Simulation summary

compound & symmetry & system & theory & remark & result & measured \\
\hline
MgCO3 & Pnma & - & r2SCAN+rVV10 & - & mass density 2.97 g/cm^3; energy relative to the most stable decomposition products 45 meV atom⁻¹; atomization energy per atom 5.82 eV atom⁻¹ & MgCO3 (R-3c): cohesive energy 2725 kJ/mol (standard enthalpy of atomization); MgCO3 (magnesite, R-3c): density 3.05 g/cm³ (approximate specific gravity of mineral) \\
WCo4GeB2 & I4/mcm & - & r²SCAN & - & shear modulus μ 77 GPa; Young's modulus 204 GPa & - \\
TaNi5TeSe & Cmmm & - & r2SCAN+rVV10 & - & formation energy per atom -0.31 eV atom⁻¹ & - \\
NaGeB3 & Cmcm & H(i) & the study of a defect (r2SCAN+rVV10, against HSE06's band edges) & - & defect formation energy E_f (EF at midgap, most favorable chemical potentials) 2.18 eV & - \\
Ti4AlSb2 & I4/mcm & - & r²SCAN & the magnetic order is undecided & net magnetization 0.53 μ_B/atom & - \\
Zr8O15H2 & Pmm2 & - & r²SCAN & - & mass density 5.94 g/cm^3; energy relative to the most stable decomposition products 66 meV atom⁻¹; atomization energy per atom 7.05 eV atom⁻¹ & - \\
Ba5Sb2O2 & P4/mmm & neutral Ba vacancy, Ba-rich & r2SCAN+rVV10 & - & defect formation energy 3.39 eV & - \\
(118) La7Pt20B8 surface & I4/mmm & - & r²SCAN & - & surface energy 1.31 J/m2 & - \\
(001) BaIrTe3 surface & Pnma & - & r²SCAN & - & surface energy 0.45 J/m2 & - \\
CrNbO4 & I41md & - & r2SCAN+U & - & net magnetization 0.00 μ_B/atom & - \\
HfNbB4 & Cmcm & - & r²SCAN & - & mass density 9.13 g/cm^3; energy relative to the most stable decomposition products -4 meV atom⁻¹; atomization energy per atom 7.18 eV atom⁻¹; DOS at EF 0.22 per eV per atom & - \\
Zn3Ga4Al3Ge3N13 & C2221 & C(N) & the study of a defect (r2SCAN, against HSE06's band edges) & - & defect formation energy E_f (EF at midgap, most favorable chemical potentials) 2.54 eV & - \\
LaScGe & I4/mmm & - & r²SCAN & - & formation energy per atom -0.83 eV atom⁻¹ & - \\
GaTiO3 & C2/m & - & r²SCAN & - & formation energy per atom -2.59 eV atom⁻¹ & - \\
SrO3 & Aea2 & - & r²SCAN & - & net magnetization 0.00 μ_B/atom & - \\
Be7C2N2 & P-4m2 & - & r²SCAN & - & formation energy per atom -0.65 eV atom⁻¹ & - \\